{"formula": "layered hexagonal ScN", "xc": "HSE03", "calculated energy band gap [eV]": 1.25, "measured": "ScN (Fm-3m): band gap = 0.9 eV"}
{"formula": "V2ScCs3O8", "sg": "P-3m1", "xc": "DFT (PBE)", "calculated energy band gap [eV]": 3.04}